First-principles data

When the reaction O-H* + MoCl5 → O-MoCl4* + HCl at a full inhibitor layer of butyltrihydroxysilane (bound by Si(nBu)(OH)3 + H* → SiC4H11O2* + H2O; 2.8 per nm²) on amorphous SiO<sub>2</sub> with 4.1 OH per 100 Å² of surface (10 Pa gas pressure, 1.45 nm² cell) is calculated with transition-state theory on optB88-vdW//r²SCAN+rVV10 (remark: not checked against measurements; one patch of a glass that a learned potential made; the slab has a lower form; with estimated vibrations), the log10 k<sub>fwd</sub> (k<sub>fwd</sub> in s⁻¹, adsorbed reactant) at 400 °C is 0.2.
We ran transition-state theory on HSE06-D3(BJ)//r²SCAN+rVV10 on the reaction [C2F3O2]* + MoO2Cl2 → Cl* + [C2F3O2]MoO2Cl* at a full inhibitor layer of CF3COOH (bound by CF3COOH + OH* → C2O2F3* + H2O; 3.6 per nm²) on amorphous Al<sub>2</sub>O<sub>3</sub> with 7.2 OH per 100 Å² of surface (10 Pa gas pressure, 1.11 nm² cell) (remark: not checked against measurements; one patch of a glass that a learned potential made; the slab has a lower form; with estimated vibrations) and found that its log10 k<sub>fwd</sub> (k<sub>fwd</sub> in s⁻¹, adsorbed reactant) at 400 °C is 1.8.
We ran transition-state theory on optB88-vdW//r²SCAN+rVV10 on the reaction Ru(dmbd)(CO)3 → Ru(dmbd)(CO)2* + CO (Ru(dmbd)(CO)3 = tricarbonyl(2,3-dimethylbutadiene)ruthenium) at a full inhibitor layer of acetylacetone (enol) (bound by Hacac + NH2* → C5H7O2* + NH3; 3.4 per nm²), less one molecule per cell, on a-Si<sub>3</sub>N<sub>4</sub> with an areal density of 4.3 per nm² for NH<sub>2</sub> and 4.3 per nm² for NH (10 Pa gas pressure, 1.16 nm² cell) (remark: not checked against measurements; a higher saddle may lie on the way; a spectator ligand has slipped on or left its metal; from a constrained structure, not a true saddle; its edge-sharing tetrahedra may be unusually reactive; one patch of a glass that a learned potential made; the constraint may raise the top; the slab has a lower form; the true top may be higher; with estimated vibrations) and found that its log10 k<sub>fwd</sub> (k<sub>fwd</sub> in s⁻¹, adsorbed reactant) at 250 °C is -21.9.
When the reaction HfCp(NMe2)3 → Hf(C5H5)(NMe2)2* + NMe2* (HfCp(NMe2)3 = (cyclopentadienyl)tris(dimethylamido)hafnium) at a full inhibitor layer of trimethoxy(propyl)silane (bound by Si(nPr)(OMe)3 → SiC6H15O3* + ½ H2; 1.9 per nm²) on bare ruthenium(0001) (10 Pa gas pressure, 1.57 nm² cell) is calculated with transition-state theory on optB88-vdW//r²SCAN+rVV10 (remark: not checked against measurements; the inhibitors move aside, over an unknown barrier; with estimated vibrations), the log10 k<sub>fwd</sub> (k<sub>fwd</sub> in s⁻¹, adsorbed reactant) at 250 °C is -17.6.
When the reaction O-[C4H12NSi]* + HfCpCl3 → O-Hf(C5H5)Cl2* + [C4H12NSi]Cl (HfCpCl3 = trichloro(cyclopentadienyl)hafnium) at a full inhibitor layer of bis(dimethylamino)dimethylsilane (bound by SiMe2(NMe2)2 + H* → SiC4H12N* + C2H7N; 1.7 per nm²) on amorphous HfO<sub>2</sub> with 6.7 OH per 100 Å² of surface (10 Pa gas pressure, 1.19 nm² cell) is calculated with transition-state theory on ωB97M-V//r²SCAN+rVV10 (remark: not checked against measurements; an unconfirmed saddle; one patch of a glass that a learned potential made; with estimated vibrations), the log10 k<sub>fwd</sub> (k<sub>fwd</sub> in s⁻¹, adsorbed reactant) at 250 °C is -6.1.